Simulation summary

## aqueous reaction in which H3PO4 breaks the Sn-O bond of the Sn(CH3)(OH)2-OSn(OH)2CH3 cluster (a model for a tin-oxo metal oxide resist), pathway with the entering group first bound to the metal, at 1 M etchant with 3 more explicit waters
r2SCAN-D4/SMD//B3LYP-D4 results
remark: this method missed its lab check; includes the metal's uptake of water; the metal may hold too few waters; forms with a further bridge, which can be much lower, were left out
reactant-complex free energy at 25 °C, referenced to the free reactants: -30.8 kJ mol⁻¹
free energy of intermediate 1 (bond not yet cleaved, new ligand other than water bound to the metal) at 25 °C with respect to the separated reactants: -32.2 kJ mol⁻¹
free energy at 25 °C of the second activated complex (3 hydrogen transfers) relative to the sum of the individual reactant free energies: -31.4 kJ mol⁻¹
relative free energy of the bond-intact second intermediate bearing a new non-aqua ligand on the metal (25 °C, sum of isolated reactants set to zero): -47.9 kJ mol⁻¹
relative free energy of the product complex (PC) at 25 °C, with the sum of the isolated reactants set to zero: -40.4 kJ mol⁻¹